DFT results

MgPt$_2$Si$_2$ (#12); HSE06; electronic density of states near the Fermi level (within about 0.2 eV) 0.229 states/eV per atom
Mg$_8$In$_3$ (#12), (100) surface plane, thickness t = 9.6 Å; LDA (remark: doubtful); electronic density of states near the Fermi level (within about 0.2 eV) 0.547 states/eV per atom
AuCu2NiSn2 (C2/m), (100) surface, 6.5 Å film; vdW-DF2 (remark: doubtful); electronic density of states near the Fermi level (within about 0.2 eV) 0.602 states/eV per atom
PuRh$_3$ (#221), (111) surface plane, thickness t = 11.4 Å; rev-vdW-DF2; electronic density of states near the Fermi level (within about 0.2 eV) 4.484 states/eV per atom
Sb$_3$Te$_2$Se$_2$ (#12), (110) surface plane, thickness t = 12.2 Å; HISS; electronic density of states near the Fermi level (within about 0.2 eV) 0.208 states/eV per atom
MgSn$_2$ (#12); MS0; electronic density of states near the Fermi level (within about 0.2 eV) 0.404 states/eV per atom
α-HfSb$_2$, (010) surface plane, thickness t = 3.7 Å; HSE06 (remark: doubtful); electronic density of states near the Fermi level (within about 0.2 eV) 0.564 states/eV per atom
Sc$_3$Ru$_2$PdIn$_3$ (#189); r2SCAN; electronic density of states near the Fermi level (within about 0.2 eV) 0.757 states/eV per atom
Co$_2$Pt (#62), (100) surface plane, thickness t = 10.3 Å; LDA; electronic density of states near the Fermi level (within about 0.2 eV) 1.195 states/eV per atom; electron spin polarization in an energy window around E$_F$ -64.69 %; highest spin moment of any atom 1.933 μB
ScPdGa (Pnma), (001) surface, 11.2 Å film; r2SCAN; electronic density of states near the Fermi level (within about 0.2 eV) 0.738 states/eV per atom
PdAu, (100) film, about 9 Å thick ({0001} on the underlying hexagonal axes), with Hg for the outermost Au; PBEsol (remark: doubtful: the cells may differ in a second way, such as a distortion that only some of them made, so their differences needn't come from the stated change); electronic density of states near the Fermi level (within about 0.2 eV) 0.590 states/eV per atom
TiNbCAs (#187), (11$\bar{2}$0) surface plane, thickness t = 6.5 Å; optB88-vdW; electronic density of states near the Fermi level (within about 0.2 eV) 0.453 states/eV per atom
PuB12 (Fm-3m), (001) surface, 11.1 Å film; HSE06; electronic density of states near the Fermi level (within about 0.2 eV) 0.130 states/eV per atom; electron spin polarization in an energy window around E$_F$ -16.33 %; highest spin moment of any atom 4.467 μB
SrMgAl$_4$ (#191), (10$\bar{1}$0) surface plane, thickness t = 8.0 Å; HSE06 (remark: doubtful); electronic density of states near the Fermi level (within about 0.2 eV) 0.415 states/eV per atom
MnFe$_2$PdNi$_2$ (#123), (110) surface plane, thickness t = 3.7 Å; r²SCAN+rVV10; electronic density of states near the Fermi level (within about 0.2 eV) 0.609 states/eV per atom; highest spin moment of any atom 4.088 μB
MnCo$_3$Ga$_4$ (#123); PBEsol; electronic density of states near the Fermi level (within about 0.2 eV) 0.427 states/eV per atom; electron spin polarization in an energy window around E$_F$ 1.23 %; polycrystalline shear modulus in the Voigt-Reuss-Hill approximation 79.45 GPa; VRH Young's modulus 207.5 GPa; elastic constant C$_{11}$ 284.5 GPa; elastic constant C$_{12}$ 115.0 GPa
V2Sn2S3Se5 (Cm), sheet, 2 layers; r²SCAN+D3(BJ); electronic density of states near the Fermi level (within about 0.2 eV) 0.285 states/eV per atom; electron spin polarization in an energy window around E$_F$ 66.54 %; highest spin moment of any atom 1.224 μB
Zr$_2$NbCN$_2$ (#139); HSE06; electronic density of states near the Fermi level (within about 0.2 eV) 0.255 states/eV per atom
HfTaGe (I4/mmm), (100) surface, 7.7 Å film; HSE06; electronic density of states near the Fermi level (within about 0.2 eV) 0.678 states/eV per atom
In$_8$Al (#139), (100) surface plane, thickness t = 15.2 Å; HSE06 (remark: doubtful); electronic density of states near the Fermi level (within about 0.2 eV) 0.417 states/eV per atom
AuCu8 (I4/mmm), (100) surface, 11.6 Å film; r2SCAN; electronic density of states near the Fermi level (within about 0.2 eV) 0.280 states/eV per atom
NiAgCu$_2$In$_2$ (#156); optPBE-vdW; electronic density of states near the Fermi level (within about 0.2 eV) 0.300 states/eV per atom
Ga$_3$Bi (#194), (0001) surface plane, thickness t = 11.5 Å; r2SCAN (remark: doubtful); electronic density of states near the Fermi level (within about 0.2 eV) 0.496 states/eV per atom
CrIr (#51), (100) surface plane, thickness t = 8.3 Å; HSE06; electronic density of states near the Fermi level (within about 0.2 eV) 0.627 states/eV per atom